{"formula": "Cu1 Ga2 Ni2 Ru1 Ta2", "sg": "C222", "xc": "HSE", "elastic Debye temperature θD [K]": 329.2}
{"formula": "PbSn3Te2Se2", "sg": "Cmmm", "xc": "GGA-PBEsol", "elastic Debye temperature θD [K]": 218.8}
{"formula": "Ga4BSb5", "sg": "R3m", "xc": "GGA-PBEsol", "elastic Debye temperature θD [K]": 272.6}
{"formula": "Ba2 N1 O3 Ta1", "sg": "Cmcm", "xc": "GGA-PBEsol", "elastic Debye temperature θD [K]": 367.2}